First-principles data

Q: What does PBEsol ΔSCF on r²SCAN+rVV10 geometries give for a surface Ta atom (bonded to 5 N and H, and to C of the adsorbate; 0.6 Å below the adsorbate-free surface's top heavy atom) beside intact adsorbed GaEt3 on bare, distorted (100) surface of cubic TaN (areal coverage of 0.65 per square nanometer) (remark: its lab check passed, but had no case like this; the thin slab distorts; the surface is metastable, as it has a lower form; the slab is probably too thin, so it may be 0.4 eV off)?
A: The core-level Ta 4f7/2 binding-energy shift (relative to the substrate's own line) is -0.12 eV.